First-principles data

tetragonal MnFe₃Ga₄ (space group No. 123), on the lattice of MnFe3Al4 / PBEsol / average distance from each atom to its closest neighbor: 2.466 angstrom / Ga-site bond distance averaged over the first neighbor shell: 2.630 angstrom
rhombohedral Zr₂IrCo (space group No. 166), +1.5% shear strain between [110] and [001] / PBEsol / average distance from each atom to its closest neighbor: 2.767 angstrom / minimum first-shell coordination distance d_min of Co: 2.765 angstrom / longest center-to-vertex distance in the Co coordination polyhedron: 2.808 angstrom
cubic CaVO₃, on the lattice of SrVO3 / r2SCAN / average distance from each atom to its closest neighbor: 2.080 angstrom / ⟨d⟩ from the Ca site to its 12 NNs: 2.716 angstrom
monoclinic ruthenium(IV) oxide (space group No. 12), +1% biaxial strain in the (001) plane, other dimensions held / r2SCAN / average distance from each atom to its closest neighbor: 1.949 angstrom / minimum first-shell coordination distance d_min of O: 1.927 angstrom / longest center-to-vertex distance in the O coordination polyhedron: 2.005 angstrom
Ag2CdSiSe2Te2 (space group Fmm2), +2% biaxial strain in the (001) plane, other dimensions held / HSE06 / average distance from each atom to its closest neighbor: 2.530 angstrom / minimum first-shell coordination distance d_min of Se: 2.313 angstrom / longest center-to-vertex distance in the Se coordination polyhedron: 2.824 angstrom
GeSeTe, free-standing 2D crystal, +1% biaxial strain in its plane / r2SCAN / average distance from each atom to its closest neighbor: 2.667 angstrom / thickness d from the bottommost to the topmost atom: 3.232 angstrom / minimum first-shell coordination distance d_min of Te: 2.810 angstrom / longest center-to-vertex distance in the Te coordination polyhedron: 2.810 angstrom
orthorhombic BaSrNb₂O₆ (space group No. 44), on the lattice of BaSrTi2O6 / r2SCAN / average distance from each atom to its closest neighbor: 2.144 angstrom / ⟨d⟩ from the Nb site to its 6 NNs: 1.983 angstrom
InSc4N5 (space group I4/m), +1.5% biaxial strain in the (001) plane, other dimensions held / r2SCAN / average distance from each atom to its closest neighbor: 2.238 angstrom / minimum first-shell coordination distance d_min of In: 2.268 angstrom / longest center-to-vertex distance in the In coordination polyhedron: 2.383 angstrom
triclinic Ag₂HgGeSOTe₂ (space group No. 1), +1% biaxial strain in the (001) plane, other dimensions held / PBEsol / average distance from each atom to its closest neighbor: 2.303 angstrom / minimum first-shell coordination distance d_min of Ag: 2.447 angstrom / longest center-to-vertex distance in the Ag coordination polyhedron: 2.992 angstrom
Ti2VS2Se4 (space group P3m1), on the lattice of Nb2VS2Se4 / rev-vdW-DF2 / average distance from each atom to its closest neighbor: 2.500 angstrom / ⟨d⟩ from the Ti site to its 6 NNs: 2.546 angstrom
orthorhombic BaPbHf₂O₆ (space group No. 25), +4.5% shear strain between [001] and [010] / PBEsol / average distance from each atom to its closest neighbor: 2.170 angstrom / minimum first-shell coordination distance d_min of O: 2.014 angstrom / longest center-to-vertex distance in the O coordination polyhedron: 2.136 angstrom
Ge3SiC4 (space group P-6m2), +2% uniaxial strain along [11-20], other dimensions held / r2SCAN+rVV10 / average distance from each atom to its closest neighbor: 1.849 angstrom / minimum first-shell coordination distance d_min of Si: 1.846 angstrom / longest center-to-vertex distance in the Si coordination polyhedron: 1.862 angstrom
cubic FeCo₄Pt (space group No. 216), on the lattice of NbCo4Pt / PBEsol / average distance from each atom to its closest neighbor: 2.472 angstrom / ⟨d⟩ from the Fe site to its 16 NNs: 2.772 angstrom
beta-lithium nitride (space group No. 194), +1.5% shear strain between [11-20] and [1-100] / HSE06 / average distance from each atom to its closest neighbor: 2.032 angstrom / minimum first-shell coordination distance d_min of N: 2.015 angstrom / longest center-to-vertex distance in the N coordination polyhedron: 2.321 angstrom
cubic lanthanum hexaboride (space group No. 221), on the lattice of CaB6 / r2SCAN / average distance from each atom to its closest neighbor: 1.852 angstrom / ⟨d⟩ from the La site to its 24 NNs: 3.040 angstrom
tetragonal V₂GaS₄ (space group No. 141), +2% uniaxial strain along [110], other dimensions held / PBEsol / average distance from each atom to its closest neighbor: 2.333 angstrom / minimum first-shell coordination distance d_min of V: 2.417 angstrom / longest center-to-vertex distance in the V coordination polyhedron: 2.429 angstrom